Calculated properties

| Formula | Case | Functional | Remark | E_seg at the most favorable segregation site, relative to a substitutional site in bulk W (negative if bound) [eV] |
|---|---|---|---|---|
| Sn at the bcc W Σ5 (210)[001] symmetric tilt GB | one impurity atom per 0.90 nm² | PBEsol | the same calculation in r2SCAN missed its lab check | -1.21 |